bare TiN(100) versus amorphous HfO₂ with 6.7 OH per nm², initial uptake of MoO2Cl2 after the inhibitor pyridine (100 Pa; a layer with a one-molecule gap in each cell wherever it stays), precursor supplied at 10 Pa / transition-state theory on rev-vdW-DF2//r²SCAN+rVV10 (no better than guessing on published processes) (remark: this method missed its lab check on sticking probabilities; first steps on ideal surfaces, not a film's selectivity; one patch of a glass that a learned potential made; this approach missed its lab check on selectivity; uptake on TiN(100) is rough) / log₁₀ of the uptake-rate ratio of TiN(100) to HfO₂ at 550 °C: 0.4